Computed values

## Na3POSe3 (Cmc21)
r2SCAN meta-GGA results
minimum P–O interatomic distance: 1.53 angstrom
minimum P–Se interatomic distance: 2.21 angstrom
minimum Na–O interatomic distance: 2.29 angstrom

## Al5HfPd4 (P4/mmm)
r2SCAN meta-GGA results
minimum Pd–Al interatomic distance: 2.64 angstrom
minimum Hf–Al interatomic distance: 2.95 angstrom

## CuZn(SeO3)2 (P21/c)
r2SCAN meta-GGA results
minimum Se–O interatomic distance: 1.71 angstrom
minimum Zn–O interatomic distance: 1.93 angstrom
minimum Cu–O interatomic distance: 1.97 angstrom

## Y4PdPt5 (C2/m)
r2SCAN meta-GGA results
minimum Pd–Pt interatomic distance: 2.78 angstrom
Pt–Pt nearest-neighbor distance: 2.80 angstrom
minimum Y–Pt interatomic distance: 2.82 angstrom

## AgZn2 (Cmcm)
r2SCAN meta-GGA results
Zn–Zn nearest-neighbor distance: 2.67 angstrom
minimum Ag–Zn interatomic distance: 2.74 angstrom

## Ra3V2Se8 (R-3m)
r²SCAN+rVV10 results
minimum V–Se interatomic distance: 2.25 angstrom
minimum Ra–Se interatomic distance: 3.26 angstrom

## AuLaY (Amm2)
r2SCAN meta-GGA results
minimum Y–Au interatomic distance: 2.81 angstrom
minimum La–Au interatomic distance: 3.06 angstrom

## Ca2YInO (P4/mmm)
r2SCAN meta-GGA results
minimum Ca–O interatomic distance: 2.40 angstrom
minimum Y–O interatomic distance: 2.43 angstrom
minimum Y–In interatomic distance: 3.39 angstrom

## BaAg2BiSb (P4/nmm)
r²SCAN+rVV10 results
minimum Ag–Sb interatomic distance: 2.70 angstrom
minimum Ag–Bi interatomic distance: 2.97 angstrom
minimum Ba–Sb interatomic distance: 3.63 angstrom

## C10H18N2O7 (Pc)
r²SCAN+rVV10 results
minimum H–O interatomic distance: 0.98 angstrom
minimum H–N interatomic distance: 1.04 angstrom
minimum C–H interatomic distance: 1.09 angstrom
minimum C–O interatomic distance: 1.22 angstrom

## CsPS4Sn (Pnma)
r²SCAN+rVV10 results
minimum P–S interatomic distance: 2.01 angstrom
minimum Sn–S interatomic distance: 2.69 angstrom
minimum Cs–S interatomic distance: 3.43 angstrom

## Co3Cu2Y (P6/mmm)
r2SCAN meta-GGA results
Co–Co nearest-neighbor distance: 2.44 angstrom
minimum Co–Cu interatomic distance: 2.49 angstrom
minimum Y–Cu interatomic distance: 2.81 angstrom

## Ni2Ru (C2/m)
r2SCAN meta-GGA results
Ni–Ni nearest-neighbor distance: 2.45 angstrom
Ru–Ru nearest-neighbor distance: 2.52 angstrom

## GdGeHSc (I4/mmm)
r2SCAN meta-GGA results
minimum Gd–H interatomic distance: 2.36 angstrom
minimum Sc–Ge interatomic distance: 2.81 angstrom

## AlInTe4Tl2 (C2)
r²SCAN+rVV10 results
minimum Al–Te interatomic distance: 2.63 angstrom
minimum In–Te interatomic distance: 2.81 angstrom
minimum Tl–Te interatomic distance: 3.28 angstrom

## C8H10N6O2 (P2_1/c)
r²SCAN+rVV10 results
minimum C–H interatomic distance: 1.08 angstrom
N–N nearest-neighbor distance: 1.13 angstrom
minimum C–O interatomic distance: 1.24 angstrom
minimum C–N interatomic distance: 1.30 angstrom